{"compound": "Zr₃AlN", "system": "slab cut parallel to the (110) plane, ca. 10 Å thick, outermost aluminum exchanged for zinc", "method": "HSE06", "work function φ [eV]": 3.14}
{"compound": "YTiNbIr2", "space_group": "I-4m2", "system": "(100) surface, 4.3 Å film", "method": "r2SCAN+SOC", "work function φ [eV]": 3.92}